- GaN (wurtzite), Sc content 25% of cation sites, (0001) film with εxx = εyy = -2% in the film plane, one Ga₃₆Sc₁₂N₄₈ SQS supercell, all dipoles reversed together via the layered hexagonal structure: r2SCAN meta-GGA (remark: not checked against measurements) ferroelectric switching barrier 498.7 meV per formula unit, ΔE(reversed − initial), same dopant site occupancy 1.6 meV per formula unit
- polar orthorhombic ZrO₂ whose cation sites are 6.25% Al and 3.12% Ce, with 1.56% of the O sites vacant to compensate, zero external stress, single Zr₂₉Al₂CeO₆₃ SQS cell, concerted ferroelectric switching via tetragonal geometry: DFT-LDA (remark: not checked against measurements) ferroelectric switching barrier 26.3 meV per formula unit, ΔE(reversed − initial), same dopant site occupancy 18.1 meV per formula unit, ½ΔP on switching, c-axis component 46.6 μC/cm²
- polar orthorhombic (Pca21) ZrO2 with Sr on 3.12% of the cation sites and compensating vacancies on 1.56% of the O sites, (111) film at +1% biaxial strain, one quasi-random Zr31SrO63 cell, uniform polarization reversal with oxygen crossing the cation planes, through Pbcm: DFT (PBEsol) (remark: not checked against measurements) ferroelectric switching barrier 136.4 meV per formula unit, ΔE(reversed − initial), same dopant site occupancy -0.1 meV per formula unit, ½ΔP on switching, c-axis component 66.2 μC/cm²
- polar orthorhombic (Pca21) HfO2 with Gd on 6.25% of the cation sites and Ta on 6.25% of the cation sites, stress-free, one quasi-random Hf28Gd2Ta2O64 cell, uniform polarization reversal through the tetragonal structure: DFT-LDA (remark: not checked against measurements) ferroelectric switching barrier 61.8 meV per formula unit, ΔE(reversed − initial), same dopant site occupancy -3.9 meV per formula unit, ½ΔP on switching, c-axis component 56.1 μC/cm²